Calculated properties

the reactant complex of the gas-phase ligand exchange Cu(acac)2 + Al(CH3)3 → Cu(acac)(CH3) + Al(acac)(CH3)2 (doublet; acac: acetylacetonate) was studied in PBE0-D3(BJ)//ωB97X-D3(BJ) (remark: not checked against measurements), where its enthalpy at 298 K relative to the separated reactants equals -88.6 kJ/mol. Within RPBE//rev-vdW-DF2, Si$_2$H$_6$(ad) → SiH$_3$SiH$_2$(ad) + H(ad) on Co/Si-terminated CoSi(100) precovered with PF$_3$ at 4.3 × 10¹⁴ cm⁻² (1.17 nm² cell) (remark: not checked against measurements) is found to have a reaction energy (each species adsorbed separately) of 0.27 eV. Within r2SCAN ΔSCF on r2SCAN+rVV10 geometries, an O atom (in C5H2F5O2; bonded to C, and to Al of the surface; accepting an H bond from O) of reacted hexafluoroacetylacetone (enol) (split into C5H2F5O2 (on Al and N) and F (on Al)) on clean AlN(10$\bar{1}$0) (coverage 1.08 per nm²) (remark: its lab check passed, but had no case like this; other products may be lower) is found to have a core-level O 1s binding energy (from the vacuum level of the adsorbate-free surface, calibrated to one measured line) of 536.85 eV. the reaction of [SiF$_3$(BH$_3$)]⁻ with CH$_3$C(O)OOH in water to give [SiF$_3$(OBH$_3$)]⁻ and CH$_3$COOH (undissociated molecules at 1 mol/L in pure water, no explicit solvent) was studied in r2SCAN-D4/SMD//B3LYP-D4 (remark: checked against only a few measurements), where its Gibbs energy of reaction at 25 °C equals -437.5 kJ/mol. Within HSE06 (partly with r2SCAN force constants) + T-matrix and Boltzmann transport, platinum substituting for gallium in Ga1 In1 O4 Zn1 (space group R3m) (ordered model, charge -1, Pt relaxed off the site, no free-carrier scattering, 1e20 defects/cm³) (remark: the same calculation in r2SCAN missed its lab check on dopants that give free carriers; the defect's scattering is probably a little low; the real, disordered material conducts heat much less well) is found to have a mean phonon-defect scattering rate from the force-constant change alone (0.5 THz) of 0.023 ns⁻¹, a mean phonon-defect scattering rate from the force-constant change alone (1 THz) of 0.40 ns⁻¹, a mean phonon-defect scattering rate from the force-constant change alone (1.5 THz) of 2.3 ns⁻¹, a mean phonon-defect scattering rate from the force-constant change alone (2 THz) of 9.1 ns⁻¹, a mean phonon-defect scattering rate from the force-constant change alone (3 THz) of 50 ns⁻¹ and a mean phonon-defect scattering rate from the force-constant change alone (4 THz) of 50 ns⁻¹. Within r2SCAN, N (interstitial) at the CoSi$_2$(111)∥Ti(0001) coincidence interface (CoSi$_2$ termination: Si) (most stable interstitial site, one solute atom per 0.86 nm², matched at 7:12 surface cells, rotated by 10.9°, Ti strained by -2.2% and -2.2%) (remark: not checked against measurements; an idealized interface, with no sites tried inside the Ti; the partner has distorted; it has slipped into the other material's first layer; the host has moments that may be an artifact; the interface was relaxed in a higher electronic state) is found to have a segregation energy from its most stable form, which pushes one Co off its site into an interstice, in bulk CoSi2 (negative if bound) of -5.45 eV. A freestanding 1.12-nm-thick (101)-oriented thin film of Al2 Cu1 (space group I4/mcm) (18 atomic layers, both faces Al-terminated and cut 0.34 Å above the next Cu layer, with 4.3 F atoms/nm² adsorbed in an ordered layer on the top face, 300 K, current along [1-1-1], by projection on atomic spheres) was studied in r2SCAN, where its share of the ballistic conductance (layer 12 from the top, Al) equals 3.9 %, its share of the ballistic conductance (layer 13 from the top, Al) equals 3.1 %, its share of the ballistic conductance (layer 14 from the top, Cu) equals 8.7 %, its share of the ballistic conductance (layer 15 from the top, Al) equals 3.4 %, its share of the ballistic conductance (layer 16 from the top, Al) equals 3.2 % and its share of the ballistic conductance (layer 17 from the top, Cu) equals 8.2 %. F/Si(111), coverage 19.5 F nm⁻², adsorbed on the clean 2×2 adatom/rest-atom reconstruction (1.53 nm² cell) was studied in r2SCAN+rVV10 (remark: a rebuilt layer, which a real surface needn't reach), where its number of broken back bonds in the cell equals 23. The vacancy-silicon pair (V$_\text{As}$–Si$_\text{As}$) in zinc-blende GaAs (charge +1, spin 1/2, about Cs symmetry, nucleus: Ga with 4 As at 2.45 to 2.48 Å, 4.03 Å from the atom with the most spin) was studied in DD-PBE0 on HSE06 geometries (remark: this charge is never the stable one), where its net spin on the atom (in its Voronoi cell) equals 0.016 electrons. the reaction AlH3(N(CH3)3)* → AlH2(N(CH3)3)* + H* on Al-terminated RuAl(100) precovered with 2.5 Me-amd per nm² (1.61 nm² cell, Me-amd: N,N'-dimethylacetamidinate) was studied in RPBE//rev-vdW-DF2 (remark: the clean surface's cell may differ in width), where its energy of the transition state less that on the clean surface, both relative to the gas equals 1.39 eV. Within HISS, the oxygen vacancy with added hydrogen near the interface between HfO$_2$ and (001) germanium (0.4 Å into the amorphous HfO2 from interface 1, the upper (001) face of Ge against HfO2) (remark: one site in one model; a metastable level in HSE06; the passivant doesn't stay bonded at the defect; includes a wider rearrangement of the stack; the same calculation in HSE06 missed its lab check) is found to have a transition level above valence band of Ge (0/-1) of 0.43 eV. gaseous MoO2Cl(OMe) (name: chloro(methoxo)dioxomolybdenum) was studied in binary-encounter-Bethe (BEB) theory on G0W0 levels//ωB97X-D3(BJ) (remark: not checked against measurements), where its total electron-impact ionization cross section at 100 eV equals 14.8 Å², its total electron-impact ionization cross section at 200 eV equals 12.4 Å², its total electron-impact ionization cross section at 500 eV equals 7.56 Å² and its total electron-impact ionization cross section at 1000 eV equals 4.65 Å².